First-principles data

crystal	symmetry	functional	bulk modulus [GPa]
Sr₂Ag₅Al₅ intermetallic	No. 38	r²SCAN	64
BaMnSe₃ (barium manganese selenide)	No. 15	r2SCAN+rVV10	44
Ba₃Ti₃O₈ (barium titanium oxide)	No. 2	r2SCAN+U	135
TbNiGe3	Cmmm	r²SCAN	108
SmIr₃B₂ (samarium iridium boride)	No. 191	r²SCAN	258
LaTaSi3	P63/mmc	r²SCAN	126
Sr2AgZn3	Cm	r²SCAN	41
Ni₃IrPt₄ intermetallic	No. 139	r²SCAN	250
Ta₆CrMn₅ intermetallic	No. 65	r²SCAN	247
YAu intermetallic	No. 63	r²SCAN	90
GaSn2Bi	R3m	r2SCAN+rVV10	52
YPd₈ intermetallic	No. 139	r²SCAN	159
TbAl	Pbcm	r²SCAN	68
CrSnSe3	P21/m	r2SCAN+rVV10	39
RbGa₃(SeO₃)₂F₆	No. 186	r²SCAN	40
CoMnAlO₄ (cobalt manganese aluminum oxide)	No. 91	r2SCAN+U	199
Y₂PtSi₃ (yttrium platinum silicide)	No. 69	r²SCAN	117
ordered CdTe₀.₈₇₅Se₀.₁₂₅	No. 216	r2SCAN+rVV10	44
C12H12CuN2O6	Cc	r2SCAN+rVV10	31
Sr₄OI₆	No. 186	r2SCAN+rVV10	29
CaSc₃Se₄ (calcium scandium selenide)	No. 65	r²SCAN	77
MnPd₂F₈ (manganese palladium fluoride)	No. 15	r2SCAN+U	30
La2HfIn9	P4/mmm	r²SCAN	61
TiAuZn₆ intermetallic	No. 123	r²SCAN	115
AgPtAsO₆	No. 163	r²SCAN	122
ZrRh₂Si₂ (zirconium rhodium silicide)	No. 11	r²SCAN	200
Cu₆GaGe (copper gallium germanide)	No. 25	r²SCAN	147
Ba3SiI2	Fddd	r2SCAN+rVV10	22
Nb₄AuAl intermetallic	No. 65	r²SCAN	168
Sc₂CoPdGa₄ intermetallic	No. 38	r²SCAN	113
Ca₄Ni₂RhC₅ (calcium nickel rhodium carbide)	No. 12	r²SCAN	87
Cu₄AlS₄ (copper aluminum sulfide)	No. 121	r²SCAN	80